At the HSE06 level, the Ca_{Ga}–F_{i} pair in wurtzite GaN (charge -1, spin 1/2, about C1 symmetry, nucleus: Ga with 4 N at 1.89 to 1.94 Å, 1.89 Å from the atom with the most spin) (remark: the isotropic part lacks core polarization) shows an A_iso(⁶⁹Ga) of -123 MHz and a ⁶⁹Ga anisotropic hyperfine parameter b (A∥ = a + 2b) of 5.31 MHz.